Simulation summary

compound; symmetry; theory; lattice constant a [Å]; density [g/cm³]; mean distance to the nearest neighbour [Å]; shortest distance from Be to its first shell of neighbours [Å]; longest distance from Be to its first shell of neighbours [Å]
Zn3BeTe4; P-43m; r2SCAN; 6.001; 5.499; 2.543; 2.487; 2.487